First-principles data

ThTe2 (P-3m1)
functional: r²SCAN+D4
magnetic moment per atom: 0.0 μ_B/atom

YThCo<sub>10</sub> (Cmmm, #65)
functional: r²SCAN
magnetic moment per atom: 1.3 μ_B/atom

TlRhO<sub>2</sub>(OH)<sub>2</sub> (Pm, #6)
functional: r²SCAN+rVV10
magnetic moment per atom: 0.0 μ_B/atom

Sc4TiN4 (I4/m)
functional: r²SCAN
magnetic moment per atom: 0.0 μ_B/atom

NaLi<sub>2</sub>Mg<sub>6</sub>Ga<sub>3</sub>Te<sub>12</sub> (Pmn2<sub>1</sub>, #31)
functional: r²SCAN+rVV10
magnetic moment per atom: 0.0 μ_B/atom

MgCd<sub>4</sub>Te<sub>5</sub> (I-4m2, #119)
functional: r²SCAN+rVV10
magnetic moment per atom: 0.0 μ_B/atom

Cd<sub>3</sub>BeO<sub>4</sub> (Pmn2<sub>1</sub>, #31)
functional: r²SCAN
magnetic moment per atom: 0.0 μ_B/atom

PmCrO<sub>3</sub> (Pnma, #62)
functional: r²SCAN
remark: 4f moments left out
magnetic moment per atom: 0.0 μ_B/atom